Computed values

When NbNiSi2 [P4/nmm] is calculated with GGA-PBEsol, the density of electronic states g(E) within roughly 0.4 eV on either side of the Fermi level is 0.584 states/eV per atom, the spin polarisation in the vicinity of the Fermi level is -3.01 % and the maximum local spin moment is 0.139 μB.
We ran LDA on the (100) surface of Gd2S3-type Sc2O3 [Pnma] (11.2 Å film) and found that its valence band maximum below the vacuum level is 6.76 eV.
We ran r2SCAN+SOC on the (010) facet of orthorhombic AlAg₄Au [Cmmm] (thickness t = 12.5 Å) and found that its calculated band gap is 0.00 eV.
When the (010) surface of Ta3Nb2Fe [Cmmm] (13.5 Å film) is calculated with GGA-PBEsol (remark: doubtful), the magnetic moment per atom is 0.05 μ_B/atom.
When a Cd-on-Cu substitution (Cd_Cu) (site 1 of 2) in orthorhombic BiCu₃Se₄ [Pmn2₁] (1/12 substitution) is calculated with LDA, the density of electronic states g(E) within roughly 0.4 eV on either side of the Fermi level is 0.601 states/eV per atom.
We ran HISS on the (110) surface of CuMoO4 [Cmcm] (9.6 Å film) and found that its electron affinity (EA) is 3.27 eV.
When the neutral H interstitial (Hᵢ) in orthorhombic MoWV₆ [Amm2] (supercell size: 32 atoms, reference: pure elements) is calculated with HSE (remark: doubtful: it includes the strain energy of another functional's geometry), the energy of formation is -0.47 eV.
We ran HSE on orthorhombic La₃YSb₃Bi [Immm] (remark: doubtful: it includes the strain energy of another functional's geometry) and found that its formation enthalpy is -1.42 eV per atom.
When Te substituting for P (9-fold site) in Pd2P [Cmc21] (8.33% Te) is calculated with vdW-DF, the density of electronic states g(E) within roughly 0.4 eV on either side of the Fermi level is 0.343 states/eV per atom.
We ran HSE on the (110) surface of EuIn4 [C2/m] (8.8 Å film) and found that its calculated band gap is 0.00 eV.
Experiment gives bulk PbO2 (β, P42/mnm) an optical gap of 1.7 eV. When the (010) facet of orthorhombic lead dioxide [Pnnm] (thickness t = 12.5 Å) is calculated with HSE, the calculated band gap is 0.90 eV.
We ran HISS on the (101̄1) facet of hexagonal Fe₂BaH₆ [P6/mmm] (thickness t = 9.2 Å) and found that its magnetic moment per atom is 0.62 μ_B/atom.
We ran r²SCAN on the (010) facet of orthorhombic hafnium germanate [Cmmm] (thickness t = 13.3 Å) and found that its electron affinity (EA) is 5.71 eV.
When Sr substituting for La (site 1 of 3) in La3BiO3 [C2/m] (1 in 18) is calculated with r²SCAN, the cell length a is 14.06 angstrom, the b-axis lattice constant is 4.116 angstrom, the c-axis length is 12.51 angstrom, the average distance from the dopant site to its 4 nearest neighbors is 2.661 angstrom and the ΔV/V (per-atom volumes) is 0.851 %.
When triclinic AgCuAs₂O₄ [P1] is calculated with r²SCAN (remark: doubtful: two programs disagree under PBEsol), the incompressibility is 31 GPa.
When tetragonal ReMnBa₂O₆ [I4/mmm] is calculated with HSE, the density of electronic states g(E) within roughly 0.4 eV on either side of the Fermi level is 0.075 states/eV per atom, the spin polarisation in the vicinity of the Fermi level is -50.15 % and the maximum local spin moment is 4.272 μB.
We ran PET-OMAD-S (machine-learned potential) on a Zr-on-Ti substitution (Zr_Ti) in NiAs-type titanium monosulfide (1/18 substitution) and found that its energy of substitution is 0.02 eV.
When monoclinic SnTa₂O₆ [C2/m] is calculated with GGA-PBEsol, the lowest zone-center optical phonon frequency (negative if imaginary) is -75.41 cm⁻¹.
We ran optB86b-vdW on the neutral As vacancy (V_As) in tetragonal Ni₅ZrAs [P4/mmm] (28-atom simulation cell) and found that its density of electronic states g(E) within roughly 0.4 eV on either side of the Fermi level is 0.375 states/eV per atom.
When the (001) facet of tetragonal CuBa₂O₄ [I4/mmm] (thickness t = 12.8 Å) is calculated with mBEEF, the density of electronic states g(E) within roughly 0.2 eV on either side of the Fermi level is 0.528 states/eV per atom.
When the (101̄1) facet of trigonal Ga₂BaGe₂ [P3̄m1] (thickness t = 13.4 Å) is calculated with EV93, the calculated band gap is 0.00 eV.
When monoclinic ZnMgLi₂Na₂Te₄ [Cm] is calculated with MVS, the average electron effective mass is 0.26 m_e.
We ran MACE-MPA-0 (machine-learned potential) on the neutral H vacancy (V_H) in rhombohedral barium nitride hydride [R3m] (supercell size: 28 atoms, reference: pure elements) and found that its energy of formation is 0.80 eV.
When a (112̄0) slab of TaLaSi₃ (roughly 9 angstroms thick, using the ordered phase's crystallographic axes, outermost silicon atoms replaced by germanium) is calculated with HSE, the calculated band gap is 0.00 eV.